DFT results

[r2SCAN] amorphous In-Ga-Zn oxide (In:Ga:Zn = 2:1:2), O atom (bonded to 1 In and 2 Zn; 3.91 Å from the defect) at an O vacancy holding one H (charge -1; as H on metal; the missing O was bonded to 1 In, 1 Ga and 1 Zn; nearest metals Ga at 1.5 Å, Zn at 1.9 Å, In at 2.0 Å, Zn at 3.4 Å and Zn at 3.7 Å) (remark: such values missed their lab check; a learned potential made the glass; it may ionize in a larger cell; metals trap two of the electrons, and in HSE06 such forms are almost never as stable as charge +1): quadrupole coupling C_Q of ¹⁷O = 3.88 MHz, field-gradient asymmetry η = 0.69
[RPBE on rescaled rev-vdW-DF2 geometries] Zr substituting for one Al atom at a depth of 2.1 Å in Al/Co-terminated CoAl(110) (remark: the same calculation in rev-vdW-DF2 missed its lab check on pure metals): substitution energy (Zr taken from solid Zr, Al returned to solid Al) = 0.60 eV, segregation energy (from the like site 4.1 Å deep, negative if this site is favored) = -0.27 eV
[LAK on r²SCAN geometries] amorphous In-Ga-Zn oxide (In:Ga:Zn = 3:1:2), In atom (bonded to 5 O; 3.90 Å from the defect) at an O vacancy holding two H (charge +2; as one H on metal and a hydroxyl; the missing O was bonded to 4 In; nearest metals In at 2.1 Å, In at 2.3 Å, In at 2.3 Å, In at 2.6 Å and Ga at 3.5 Å) (remark: such values missed their lab check, which had only other elements; a learned potential made the glass; the sign means little, as η is near 1): quadrupole coupling C_Q of ¹¹⁵In = -184 MHz
[r²SCAN (VASP)] Au (space group Fm-3m, cubic), Al substituting for Au at the (111) coherent twin boundary (remark: not checked against measurements): segregation energy (on the site nearest the fault plane, negative if bound) = -0.016 eV